{"formula": "diaspore (HAlO2)", "sg": "Pnma", "case": "(010) surface, 5.7 Å film", "xc": "PBE", "ionisation energy [eV]": 7.3}
{"formula": "berndtite (SnS2)", "sg": "P-3m1", "case": "two-dimensional crystal, 4-layer", "observed": "SnS2 (P-3m1): ionisation energy 6.44 eV (single crystal, 300 K, slight surface contamination, possible band bending, XPS)", "xc": "r2SCAN+D3(BJ)", "ionisation energy [eV]": 6.9}
{"formula": "LiAlO2", "sg": "P41212", "case": "(001) surface, 4.7 Å film", "xc": "revTPSS", "ionisation energy [eV]": 6.1}
{"formula": "Mo1 Se2 Te2 W1", "sg": "Pmn21", "case": "two-dimensional crystal, thickness 1 layer", "xc": "PBEsol", "remark": "doubtful", "ionisation energy [eV]": 4.6}
{"formula": "γ-TeO2", "case": "(010) slab, thickness t = 7.7 Å", "xc": "PBE", "ionisation energy [eV]": 5.9}
{"formula": "AgCuAs2Te2", "sg": "Pmn21", "case": "(100) surface, 6.5 Å film", "xc": "PBE", "ionisation energy [eV]": 4.7}
{"formula": "In3 P2 Sb1", "sg": "Imm2", "case": "(010) slab, thickness t = 19.3 Å", "xc": "PBEsol+D3(BJ)", "ionisation energy [eV]": 4.5}
{"formula": "ferroelectric orthorhombic ZrO2", "case": "(100) slab, thickness t = 10.5 Å", "xc": "r2SCAN", "ionisation energy [eV]": 7.6}
{"formula": "GaBSb2", "sg": "R3m", "case": "(11-20) surface, 6.1 Å film", "xc": "PBEsol", "ionisation energy [eV]": 4.0}
{"formula": "zinc-blende HgTe", "case": "(110) slab, thickness t = 4.7 Å", "observed": "HgTe (F-43m): ionisation energy 5.5 eV (photoelectric threshold)", "xc": "PBE", "ionisation energy [eV]": 5.1}
{"formula": "S1 Se1 Sn1", "sg": "P3m1", "case": "two-dimensional crystal, thickness 1 layer", "xc": "PBE+D3(BJ)", "remark": "doubtful", "ionisation energy [eV]": 6.3}
{"formula": "Mg1 O4 Zn3", "sg": "Amm2", "case": "(010) slab, thickness t = 7.9 Å", "xc": "PBE", "ionisation energy [eV]": 5.8}
{"formula": "Ba2 Cl1 P1", "sg": "R-3m", "case": "(11-20) slab, thickness t = 4.6 Å", "xc": "PBE", "ionisation energy [eV]": 2.5}
{"formula": "CdZnO2", "sg": "Pmn21", "case": "(100) surface, 10.2 Å film", "xc": "PBE+U", "ionisation energy [eV]": 6.0}
{"formula": "4H-Ge", "case": "(0001) slab, 20.0 Å thick hydrogen-passivated film", "xc": "HSE06", "ionisation energy [eV]": 4.6}
{"formula": "Ga1 In2 N4 Y1", "sg": "Cm", "case": "(010) slab, thickness t = 3.6 Å", "xc": "r2SCAN", "ionisation energy [eV]": 4.3}